ZnAlAsS in No. 160, (112̄0) surface plane, 9.8 Å thin film by r2SCAN+rVV10 (remark: doubtful: it includes the strain energy of another functional's geometry) => surface energy 0.78 J/m2
Ti5Pd3 in P4/mmm, (110) surface, 4.1 Å film by DFT (PBEsol) => surface energy 2.07 J/m2
RbNaIrF6 in P312, neutral Li interstitial, 27-atom cell by hybrid DFT (HSE06) => calculated widest gap near the Fermi level 3.274 eV, calculated gap between filled and empty levels 0.073 eV, net spin moment of the cell 2 μB, largest spin moment on one atom 0.424 μB
gamma-ZrH in P42/mmc by DFT (r2SCAN) => energy of formation -0.50 eV/atom